Calculated properties

Calculations on Al4GeS7 (space group Pmn21) with DFT-r2SCAN yield a net magnetic moment of 0.00 μB/atom.